Calculated properties

| crystal | case | functional | remark | d_min(W-W) in the cluster [angstrom] | d_min to surface O [angstrom] | Σq_Bader over the cluster atoms [e] | total Hirshfeld spin moment of the cluster [μ_B] | binding energy of the cluster to the surface, relative to the free cluster in the same frozen geometry (positive if bound) [eV] |
|---|---|---|---|---|---|---|---|---|
| W_6 on hydroxylated monoclinic HfO₂(1̄11), terminal OH density 2.3 nm⁻², bridging OH density 2.3 nm⁻² | most favorable lying-down configuration | r²SCAN+rVV10 | a lower structure may have been missed; the flat form isn't level | 2.23 | 2.00 | 0.84 | 1.8 | 8.80 |